Computed values

Task: estimate the r2SCAN meta-GGA result for monoclinic PN2H (P2/c, no. 13).
Answer: phonon contribution to the Helmholtz free energy (T = 50 K) 166 meV/atom, phonon contribution to the Helmholtz free energy (T = 100 K) 166 meV/atom, phonon contribution to the Helmholtz free energy (T = 200 K) 162 meV/atom, phonon contribution to the Helmholtz free energy (T = 298 K) 155 meV/atom, phonon contribution to the Helmholtz free energy (T = 600 K) 108 meV/atom and phonon contribution to the Helmholtz free energy (T = 1000 K) 3 meV/atom